First-principles data

compound, case, method, ground-state Bader charge of Ge [e], shift in the QTAIM atomic charge of Ge from its value in the defect-free crystal [e]
germanium, "substitutional C dopant complexed with a substitutional Sn dopant (C_Ge–Sn_Ge), at the measured lattice, charge 0, atom: Ge with 1 C at 2.08 Å and 3 Ge at 2.48 to 2.50 Å, 2.1 Å from the defect", DFT-r2SCAN, 0.34, 0.34